* orthorhombic Co2 Mo1 Ni1 (Fmmm, orthorhombic): PBEsol density of states within about 0.4 eV of the Fermi level 1.209 states/eV per atom, shear modulus (Hill average) 129.6 GPa, Young's modulus (Hill average) 336.8 GPa, Poisson's ratio (Hill average) 0.300, longitudinal speed of sound in a polycrystal 6.714 km/s, transverse speed of sound in a polycrystal 3.589 km/s
* cubic quadruple perovskite LaMn7O12, neutral point defect V_O, 40-atom cell, μi = μi(pure element): BEEF-vdW (remark: doubtful: it includes the strain energy of another functional's geometry) defect formation energy 3.8 eV